We ran PBEsol on r2SCAN+rVV10 geometries on a substrate-free ZrO2 film with a thickness of 8 cation layers, cut parallel to the (011) plane of the polar Pca21 crystal (polarization along c, H2O adsorbed on both sides, 2 per side per 38 Å² surface cell) (remark: not checked against measurements; it may have no barrier to the lower form; sensitive to the arrangement of H; only metastable) and found that its vacuum level (VL) offset of the +P face with respect to the −P face is -1.88 eV.
We ran PBEsol on r2SCAN+rVV10 geometries on a substrate-free HfO2 film with a thickness of 8 cation layers, cut parallel to the (101) plane of the polar Pca21 crystal (polarization along c, NH substituted for O on both surfaces, 3 per surface per 36 Å² cell) (remark: not checked against measurements; it may have no barrier to the lower form; sensitive to the arrangement of H; only metastable) and found that its vacuum level (VL) offset of the +P face with respect to the −P face is -1.67 eV.
When a substrate-free Hf0.5Zr0.5O2 film with a thickness of 3 cation layers, cut parallel to the (111) plane of the polar Pca21 crystal (polar c axis, layer-by-layer Hf/Zr ordering, coverage of 4 H2O on each face with 1 H⁺ relocated from the positive to the negative face, both per 45 Å²) is calculated with r2SCAN+rVV10 (remark: not checked against measurements; some molecules are loosely bound and turn easily; sensitive to the arrangement of H), the vacuum level (VL) offset of the +P face with respect to the −P face is 0.85 eV and the ionisation energy change ΔIE from the bare film (bulk band-edge reference, two-face average) is -1.57 eV.